Calculated properties

Calculations on Mg₂Sc₃Pt₃ (space group No. 193) with r2SCAN meta-GGA yield a density of electronic states g(E) within roughly 0.4 eV on either side of the Fermi level of 0.647 states/eV per atom. With HSE06 hybrid DFT, we obtain for In-site Pt (Pt_In) (6-fold site) in In₃Se₄ (space group No. 166) (1 in 12) a density of electronic states g(E) within roughly 0.4 eV on either side of the Fermi level of 0.124 states/eV per atom. With OFR2, we obtain for orthorhombic CaMoO₃ a density of electronic states g(E) within roughly 0.4 eV on either side of the Fermi level of 0.516 states/eV per atom. Calculations on Si-site In (In_Si) in MgNi₂Si₂ (space group No. 139) (1 in 10) with optB88-vdW yield a density of electronic states g(E) within roughly 0.4 eV on either side of the Fermi level of 0.485 states/eV per atom. Calculations on Sc4HfN4 (space group I4/m) with r2SCAN meta-GGA yield a density of electronic states g(E) within roughly 0.4 eV on either side of the Fermi level of 0.323 states/eV per atom. Calculations on a neutral Sn vacancy (next to 3 Au and 3 Cu) in AuCuIn2Sn4 (space group P3m1) (32-atom cell) with HSEsol yield a density of electronic states g(E) within roughly 0.4 eV on either side of the Fermi level of 0.425 states/eV per atom. Calculations on N-site O (O_N) (next to 3 Hf, 2 N and 3 Ti) in HfZrTiN₃ (space group No. 187) (1 in 24) with GGA-PBEsol yield a density of electronic states g(E) within roughly 0.4 eV on either side of the Fermi level of 0.294 states/eV per atom. With MN15-L, we obtain for Ir-site Ga (Ga_Ir) in IrAl₃ (space group No. 194) (25% Ga) a density of electronic states g(E) within roughly 0.4 eV on either side of the Fermi level of 0.270 states/eV per atom. Calculations on Hf₃Ti₃Mo₂N₈ (space group No. 10) with GGA-PBEsol yield a density of electronic states g(E) within roughly 0.4 eV on either side of the Fermi level of 0.476 states/eV per atom. With DFT-LDA, we obtain for MgGa (space group No. 2) a density of electronic states g(E) within roughly 0.4 eV on either side of the Fermi level of 0.312 states/eV per atom. With SG4, we obtain for a neutral Ti vacancy (Vac_Ti) in Ti₂V₃Fe (space group No. 166) (24-atom cell) a density of electronic states g(E) within roughly 0.4 eV on either side of the Fermi level of 1.217 states/eV per atom. Calculations on O-site P (P_O) in La₅Sn₃O (space group No. 193) (1 in 4) with r²SCAN+D3(BJ) yield a density of electronic states g(E) within roughly 0.4 eV on either side of the Fermi level of 0.535 states/eV per atom.